Mg2LaPrPt2In6 (Pmm2)
functional: DFT-PBEsol
mean distance from Pr to its 13 nearest neighbours: 3.403 Å